{"compound": "zinc beryllium telluride Zn3Be2Te5", "space_group": "C2", "method": "a calculation of effective masses (r2SCAN on HSE06's structure, without spin-orbit coupling)", "electron effective mass in the lightest direction [m_e]": 0.27, "maximum directional electron effective mass [m_e]": 1.23, "electron density-of-states effective mass [m_e]": 0.69, "energy of the next band above the CBM at the same k-point, relative to the CBM [eV]": 0.41, "minimum CB to CB+1 separation ΔE_min around the CBM [eV]": 0.13, "avg. mh* [m_e]": 0.53}
{"compound": "zinc gallium zirconium nitride ZnGa2ZrN4", "space_group": "R3m", "method": "a calculation of effective masses (r2SCAN on HSE06's structure, without spin-orbit coupling)", "electron effective mass in the lightest direction [m_e]": 0.64, "maximum directional electron effective mass [m_e]": 6.54, "electron density-of-states effective mass [m_e]": 2.82, "energy of the next band above the CBM at the same k-point, relative to the CBM [eV]": 2.08, "minimum CB to CB+1 separation ΔE_min around the CBM [eV]": 1.97, "avg. mh* [m_e]": 0.70}
{"compound": "sodium tin chloride Na2SnCl6", "space_group": "R3", "method": "r2SCAN meta-GGA", "electron effective mass in the lightest direction [m_e]": 1.02, "maximum directional electron effective mass [m_e]": 1.58, "electron density-of-states effective mass [m_e]": 1.21, "energy of the next band above the CBM at the same k-point, relative to the CBM [eV]": 3.44, "minimum CB to CB+1 separation ΔE_min around the CBM [eV]": 3.39, "lowest hole effective mass in any crystal direction [m_e]": 15.28}